Calculated properties

Compound; Space group; Method; Result; experiment
Mn2CoSn3; Cmmm; DFT (r2SCAN); "ρ 7.54 g cm⁻³; formation energy ΔEcp relative to the most competing phases 78 meV/atom; energy of cohesion 3.53 eV atom⁻¹; D(EF) 0.61 per eV per atom"; -
InAsS; Pnma; rev-vdW-DF2; "ρ 4.92 g cm⁻³; formation energy ΔEcp relative to the most competing phases 37 meV/atom"; -
KRh6B4; P6/mmm; DFT (r2SCAN); "ρ 7.51 g cm⁻³; formation energy ΔEcp relative to the most competing phases 153 meV/atom; energy of cohesion 5.46 eV atom⁻¹; D(EF) 0.60 per eV per atom"; -
platinum; Im-3; DFT (r2SCAN); "ρ 20.53 g cm⁻³; energy of cohesion 5.55 eV atom⁻¹; D(EF) 1.501 per eV per atom"; "Pt (Fm-3m): density = 21.4 g/cm³ (at STP); Pt (fcc, Fm-3m): cohesive energy = 564 kJ/mol (0 K)"
Ca2Ni3O8; C2/m; r2SCAN+U+rVV10; "ρ 4.49 g cm⁻³; formation energy ΔEcp relative to the most competing phases 35 meV/atom"; -
Fe2Ga2Sb2O9; Pbam; r2SCAN+U; "ρ 5.35 g cm⁻³; formation energy ΔEcp relative to the most competing phases 18 meV/atom"; -
orthorhombic copper zinc silicon selenide; -; r2SCAN+rVV10; "ρ 5.34 g cm⁻³; formation energy ΔEcp relative to the most competing phases 2 meV/atom; energy of cohesion 3.67 eV atom⁻¹"; density = 5.22 g/cm³ (orthorhombic wurtz-stannite, observed)
HfZr2N4; Cmcm; DFT (r2SCAN); "ρ 8.14 g cm⁻³; formation energy ΔEcp relative to the most competing phases 59 meV/atom; energy of cohesion 7.04 eV atom⁻¹"; -
Fe2CoPt4Cu; P4mm; DFT (r2SCAN); "ρ 15.43 g cm⁻³; formation energy ΔEcp relative to the most competing phases 53 meV/atom; energy of cohesion 5.34 eV atom⁻¹; D(EF) 0.63 per eV per atom"; -
Pd2In3; P-3m1; r2SCAN+rVV10; "ρ 9.41 g cm⁻³; formation energy ΔEcp relative to the most competing phases -37 meV/atom; energy of cohesion 3.92 eV atom⁻¹; D(EF) 0.26 per eV per atom"; -
Ba3MgSn3; Cmcm; DFT (r2SCAN); "ρ 5.02 g cm⁻³; formation energy ΔEcp relative to the most competing phases 113 meV/atom; energy of cohesion 3.16 eV atom⁻¹; D(EF) 0.46 per eV per atom"; -
Dy2MgSi2; P4/mbm; DFT (r2SCAN); "ρ 6.25 g cm⁻³; formation energy ΔEcp relative to the most competing phases -53 meV/atom; D(EF) 0.29 per eV per atom"; -